formula & space group & theory & remark & result \\
\hline
YPdAs & P$\bar{6}$2m, #189 & the RPA on formation and cohesion (on PBEsol's orbitals) & from grey As & RPA energy of formation ΔE$_f$ -1.29 eV/atom \\
Sc$_3$SbSe$_6$ & C2/m, #12 & the RPA on formation and cohesion (on PBEsol's orbitals) & - & RPA energy of formation ΔE$_f$ -1.44 eV/atom; E$_{coh}$ (RPA) 4.18 eV/atom \\